Computed values

amorphous HfO2 with 6.7 OH per nm², reaction O-H* + HfCpCl3 → O-Hf(C5H5)Cl2* + HCl (HfCpCl3 = trichloro(cyclopentadienyl)hafnium) at a full inhibitor layer of aniline (bound by aniline + OH* → C6H6N* + H2O; 4.2 per nm²), 1.19 nm² cell, gas at 10 Pa; transition-state theory on HSE06-D3(BJ)//r2SCAN+rVV10 (remark: not checked against measurements; a higher saddle may lie on the way; from a constrained structure, not a true saddle; one patch of a glass that a learned potential made; the products lie above the transition state; with estimated vibrations); base-10 logarithm of the per-site net rate in s⁻¹ at 150 °C, assuming no competing reactions: -26.1; base-10 logarithm of the per-site net rate in s⁻¹ at 250 °C, assuming no competing reactions: -21.5; base-10 logarithm of the per-site net rate in s⁻¹ at 350 °C, assuming no competing reactions: -18.5
amorphous SiO2 with 4.1 OH per nm², reaction O-H* + Co(iPr-amd)2 → O-Co(iPr-amd)* + HiPr-amd (Co(iPr-amd)2 = bis(N,N'-diisopropylacetamidinato)cobalt), 1.45 nm² cell, gas at 10 Pa; transition-state theory on rev-vdW-DF2//r2SCAN+rVV10 (remark: this method missed its lab check on sticking probabilities; from a constrained structure, not a true saddle; its electronic state is in doubt; one patch of a glass that a learned potential made; the slab has a lower form; with estimated vibrations); base-10 logarithm of the per-site net rate in s⁻¹ at 150 °C, assuming no competing reactions: 0.2; base-10 logarithm of the per-site net rate in s⁻¹ at 250 °C, assuming no competing reactions: -1.3; base-10 logarithm of the per-site net rate in s⁻¹ at 350 °C, assuming no competing reactions: -2.4; base-10 logarithm of the per-site net rate in s⁻¹ at 450 °C, assuming no competing reactions: -3.1